First-principles data

Formula, Symmetry, Case, Theory, Vacuum work function [eV]
IrNb₂Ta (1 0 0) surface, "P4₂/mmc, #131", "terminated by a half-occupied layer of Nb, with Nb₂Ir beneath", r²SCAN, 4.13
Cs2Mo3As3, P-6m2, "(21-30) surface, ending in As over As (out of MoAs), Cs (out of CsMo), Mo, CsMo (out of CsMoAs), Cs, CsAs (out of CsAs2) and Mo", r2SCAN+rVV10, 2.67
In4GeS3, I4/mmm, "(100) surface, ending in In4GeS3 over In4GeS3", r²SCAN, 4.21
filled skutterudite P₁₂Ru₄Y (2 1 1) surface, -, "P-terminated, with YRu (out of YRu₂) and P beneath", r²SCAN, 4.43
As₃In₄Te (1 0 1) surface, "I4̄2m, #121", "terminated by a half-occupied layer of Te, with In beneath", r2SCAN+rVV10, 4.27
PdAu4In2, Cmmm, "(010) surface, ending in half a plane of PdIn2 over 4 Au", r²SCAN, 4.39
BPt₃ (0 1 0) surface, "Imm2, #44", "terminated by a half-occupied layer of PtB, with Pt beneath", r²SCAN, 5.46
Ca₅Ga₃ (1 0 1) surface, "I4/mcm, #140", "terminated by a half-occupied layer of Ca, with Ca and Ga beneath", r²SCAN, 2.76
D023 Al₃Hf (0 0 1) surface, -, "Al-terminated, with Hf beneath", r²SCAN, 4.19
CaCu₄O₈Sr₃ (0 0 1) surface, "Pmmm, #47", "SrO-terminated, with CuO and CaO beneath", r²SCAN, 2.54
cubic Laves phase Fe₂Gd (1 1 0) surface, -, "GdFe-terminated, with Fe beneath", r²SCAN, 3.12
Ba₂In₃Rh₂ (0 0 1) surface, "C2/m, #12", "In-terminated, with Rh beneath", r²SCAN, 3.66
Ge₄Ti₅ (1 0 0) surface, "Pnma, #62", "terminated by 2 Ti, with Ge beneath", r²SCAN, 3.64
Ba₅Sn₃ (0 0 1) surface, "I4/mcm, #140", "terminated by a half-occupied layer of Sn, with 2 Ba beneath", r²SCAN, 3.16
CoPd₂Pt₂ (1 0 1) surface, "I4/mmm, #139", "Co-terminated, with Pd beneath", r²SCAN, 4.62
Ti3Pd5, P4/mmm, "(100) surface, ending in Ti2Pd2 over TiPd3", r²SCAN, 4.22
Al₃Ba₄Ge₅ (0001) surface, "P6̄m2, #187", "AlGe-terminated, with Ba beneath", r²SCAN, 4.80
CaV4O8, Cm, "(001) surface, ending in half a plane of O over O and Ca", r²SCAN, 3.74
AlNPr₃ (1 0 0) surface, "Pm3̄m, #221", "Pr₂N-terminated, with PrAl beneath", r2SCAN+rVV10, 2.99
anti-Th3P4-type Sb₃Y₄ (1 1 0) surface, -, "terminated by a half-occupied layer of Sb, with Y beneath", r2SCAN+rVV10, 3.63
Fe₄NbTi (1 1 1) surface, "F4̄3m, #216", "terminated by 3 Fe, with Nb beneath", r²SCAN, 4.64
La₂N₄Sr₃ (1 0 1) surface, "C2/m, #12", "terminated by 2 N (out of SrLaN₂), with Sr, SrLaN (out of SrLaN₂) and SrLaN₂ beneath", r²SCAN, 2.40
LuAuSi, P-6m2, "(10-10) surface, ending in half a plane of Lu over Au", r²SCAN, 2.70
TiNiIrPt, Pmmm, "(010) surface, ending in TiPt over NiIr", r²SCAN, 4.89